Simulation summary

[harmonic transition-state theory on optB88-vdW//rev-vdW-DF2] reaction Ru(C6H6)(chd)* + O* → Ru(C6H6)* + cyclo[CH(O)CH2CH2CHCHCH]* on Ru(10-11), chd: 1,3-cyclohexadiene (remark: the same calculation in rev-vdW-DF2 missed its lab check on barriers; an adsorbate's ring lies on the surface, and has nearly left its metal; the path may rise further; only an estimate, as no saddle converged): log10(k_rev/s⁻¹) at 300 °C, per site at unit coverages = -15.3
[harmonic transition-state theory on RPBE//rev-vdW-DF2] reaction SiH3CH3* → CH3* + SiH3* on Ni-terminated δ-Ni2Si(100) (axes b < a < c) precovered with 2.9 PF3 per nm², surface cell area 1.05 nm² (remark: the layer rearranges into a higher form than its reference, and a lower one may exist; the barrier may be too high, as the path starts above the reactants' lowest state): log10(k_rev/s⁻¹) at 300 °C, per site at unit coverages = 2.1